DFT results

When F at the O position in Ca$_{4}$Ta$_{2}$O$_{9}$ in P2$_{1}$/c (lattice site 4e (0.2, 0.7, 0.63), growth environment where the defect forms most readily) is calculated with r2SCAN with HSE06 band edges (remark: further charges may be stable), the midgap formation energy is -0.81 eV.

We ran r2SCAN with HSE06 band edges on Mg at the Cu position in CuAu-ordered CuAlS$_{2}$ (at the allowed chemical potentials that minimize its formation energy) (remark: further charges may be stable) and found that its midgap formation energy is 0.92 eV.

We ran r2SCAN with HSE06 band edges on a S vacancy defect in Cu$_{2}$GeS$_{3}$ in Imm2 (Wyckoff position 4d (0, 0.17, 0.26), growth conditions most favorable for the defect) (remark: further charges may be stable) and found that its midgap formation energy is 1.10 eV.

We ran r2SCAN+rVV10 with HSE06 band edges on S vacancy in PtS2 in R-3m (in the growth that favours it most) and found that its midgap formation energy is 1.83 eV.

When a native Be interstitial in SrBe$_{2}$N$_{2}$ in I4/mcm (at the allowed chemical potentials that minimize its formation energy) is calculated with r2SCAN with HSE06 band edges (remark: further charges may be stable), the midgap formation energy is 0.58 eV.

We ran r2SCAN+rVV10 with HSE06 band edges on Pb on Bi's site in BiScS3 in P21/m (in the growth that favours it most) (remark: further charges may be stable) and found that its midgap formation energy is 0.22 eV.

When N at the Se position in CsAsSe$_{2}$ in Pbca (Wyckoff position 8c at (0.02, 0.63, 0.72), growth conditions giving the defect its lowest formation energy) is calculated with r2SCAN+rVV10 with HSE06 band edges, the midgap formation energy is 2.42 eV.

We ran r2SCAN with HSE06 band edges on a Zn vacancy defect in Zn$_{3}$BeO$_{4}$ in Pmn2$_{1}$ (2a site at x = 0, y = 0.15, z = 0, growth conditions giving the lowest defect formation energy) and found that its midgap formation energy is 3.09 eV.

When Zr on Sc's site in Sc2O2S in P63/mmc (in the growth that favours it most) is calculated with r2SCAN with HSE06 band edges (remark: further charges may be stable), the midgap formation energy is -0.59 eV.

We ran r2SCAN with HSE06 band edges on Be vacancy in Be5Te3Se2 in I-4m2 (site 2a at 0 0 0, in the growth that favours it most) (remark: further charges may be stable) and found that its midgap formation energy is 0.62 eV.

We ran r2SCAN with HSE06 band edges on a S vacancy (V_{S}) in SnHgCu2SeS3 in Cm (at (0.89, 0, 0.77) on Wyckoff site 2a, growth optimized to form this defect) and found that its midgap formation energy is 0.60 eV.

We ran r2SCAN with HSE06 band edges on La at the Nd position in Nd(IO$_{3}$)$_{3}$ in P2$_{1}$/c (atomic chemical potentials pinned by the products of host decomposition) (remark: further charges may be stable) and found that its midgap formation energy is -0.01 eV.

When interstitial H in RhGeTe in Pbca (in the growth that favours it most) is calculated with r2SCAN with HSE06 band edges, the midgap formation energy is 1.17 eV.

We ran r2SCAN with HSE06 band edges on an O vacancy defect in Tm$_{3}$B$_{5}$O$_{12}$ in Pmna (Wyckoff site 4h, x = 0, y = 0.24, z = 0.93, growth conditions giving the lowest defect formation energy) (remark: further charges may be stable) and found that its midgap formation energy is 1.75 eV.

When La on Ca's site in Ba3CaSi2 in Ibam (in the growth that favours it most) is calculated with r2SCAN with HSE06 band edges (remark: further charges may be stable), the midgap formation energy is -0.10 eV.

When a native Cu interstitial in LiCuO in I4/mmm (at the allowed chemical potentials that minimize its formation energy) is calculated with r2SCAN with HSE06 band edges, the midgap formation energy is 1.03 eV.